r2SCAN+rVV10 predicts that the band of the Si-O stretch of OH bonded to Si (mixed with the bend of OH bonded to Si; motion of the slab's own bonds; 5 modes per cell) at the reacting site before the step O-H* + Ru(EtCp)(dmpd) → O-Ru(EtCp)* + Hdmpd (dmpd = 2,4-dimethylpentadienyl) on α-cristobalite SiO₂(101) surface with 4.9 single silanol groups per nm² (1.6 nm² cell) has a mean length of the stretching bonds of 1.630 Å, a Cartesian force constant between the bond's two atoms (along the bond) of 26.4 eV/Å² and a share of the named motion in the band of 51 %.
r2SCAN+rVV10 gives ZrO₂:(Sc,H) in the polar Pca2₁ phase, 3.12% cation-site Sc and 1.56% anion-site H (stress-free, one quasi-random Zr31ScO63H cell, lowest unconstrained path found for polarization reversal in 32 formula units) (remark: not checked against measurements; its saddle is one of uniform reversal) a switching barrier of 40.8 meV per formula unit.